Calculated properties

TiSn3S8 [P3m1], Cl substituting for S (site 7 of 8), 1 in 24 by rVV10 -> substitution energy -0.38 eV
LaAg6Al6 [C2/m], neutral Al-on-Ag antisite (site 1 of 3), 26 atoms per supercell by HSE12s -> density of states within about 0.4 eV of the Fermi level 0.280 states/eV per atom